First-principles data

CCCC* dissociation into CCC* and C* on Ru(0001) was studied in RPBE//rev-vdW-DF2, where its forward barrier Ea,fwd, referenced to the adsorbed reactant equals 1.06 eV.

Within r²SCAN+rVV10//rev-vdW-DF2, MoF6(ads) → MoF5(ads) + F(ads) on the Mo(111) surface (remark: the same calculation in rev-vdW-DF2 missed its lab check; the saddle is mainly another motion than the bond's breaking; the top lies below the separated reactants or products) is found to have a forward barrier Ea,fwd, referenced to the adsorbed reactant of -0.19 eV and an Ea,app (from the gas-phase reactant) of -4.26 eV.

Within r²SCAN+rVV10//rev-vdW-DF2, AlH2* → AlH* + H* on the Al-terminated RuAl(100) surface (remark: the same calculation in rev-vdW-DF2 missed its lab check) is found to have a forward barrier Ea,fwd, referenced to the adsorbed reactant of 1.06 eV.

the reaction RhO(chd)* → Rh(chd)* + O* on Rh(111) (chd: 1,3-cyclohexadiene) was studied in RPBE//rev-vdW-DF2 (remark: the top lies below the separated reactants or products), where its forward barrier Ea,fwd, referenced to the adsorbed reactant equals -0.03 eV.

Within optB88-vdW//rev-vdW-DF2, the elementary step CH2CC* → CHCC* + H* at the Ni/Si-terminated (111) surface of NiSi (remark: the same calculation in rev-vdW-DF2 missed its lab check) is found to have a forward barrier Ea,fwd, referenced to the adsorbed reactant of 0.89 eV.

the reaction CH3CNHCH2* → CH3CNHCH* + H* on Ir(111) was studied in rev-vdW-DF2 (remark: this method missed its lab check), where its forward barrier Ea,fwd, referenced to the adsorbed reactant equals 0.49 eV.

Within RPBE//rev-vdW-DF2, the formation of SiH2OC(CH3)(CHC(CH3)(O))* and H* from SiH3OC(CH3)(CHC(CH3)(O))* on the IrSi(011) surface terminated by Si atoms (axes chosen so that b < a < c) (remark: a lower, chelated state may have been missed; the saddle has no imaginary mode on a rigid slab; it probably has a faster way to split; the saddle is mainly another motion than the bond's breaking) is found to have a forward barrier Ea,fwd, referenced to the adsorbed reactant of 0.02 eV.

the formation of CHC* and H* from CH2C* on the Mo/N-terminated β-Mo2N(001) slab was studied in rev-vdW-DF2 (remark: this method missed its lab check; the program warned about an electronic state), where its forward barrier Ea,fwd, referenced to the adsorbed reactant equals 0.77 eV.

Within r²SCAN+rVV10//rev-vdW-DF2, the reaction SiI2* → SiI* + I* on Ni-terminated δ-Ni2Si(100) (axes b < a < c) (remark: the same calculation in rev-vdW-DF2 missed its lab check; a bond is so stretched that an adsorbate may be little more than its pieces; the saddle has no imaginary mode on a rigid slab; the top lies below the separated reactants or products) is found to have a forward barrier Ea,fwd, referenced to the adsorbed reactant of -0.01 eV.

Within r²SCAN+rVV10//rev-vdW-DF2, the elementary step TiH(NH2)Cl* → TiH(NH2)* + Cl* at the N/Ti-terminated (100) surface of TiN (remark: the same calculation in rev-vdW-DF2 missed its lab check) is found to have a forward barrier Ea,fwd, referenced to the adsorbed reactant of 1.23 eV.

Within r²SCAN+rVV10//rev-vdW-DF2, the reaction SiH3N(CH3)2* → SiH2N(CH3)2* + H* on Si/Ti-terminated C54-TiSi2(131) (axes a < b < c) (remark: the same calculation in rev-vdW-DF2 missed its lab check) is found to have a forward barrier Ea,fwd, referenced to the adsorbed reactant of 0.01 eV and an Ea,app (from the gas-phase reactant) of -1.94 eV.

AlH(CH3)2Br* → AlH(CH3)2* + Br* on the Al-terminated Al3Ta(110) surface was studied in RPBE//rev-vdW-DF2 (remark: the barrier may be too low, as DFT didn't follow the whole path), where its forward barrier Ea,fwd, referenced to the adsorbed reactant equals 0.80 eV.

Al(CH2CHCH2)(C2H5)2(a) → Al(CH2CHCH2)(C2H5)(a) + C2H5(a), RhAl(110), Al/Rh termination was studied in RPBE//rev-vdW-DF2, where its forward barrier Ea,fwd, referenced to the adsorbed reactant equals 0.07 eV and its Ea,app (from the gas-phase reactant) equals -0.50 eV.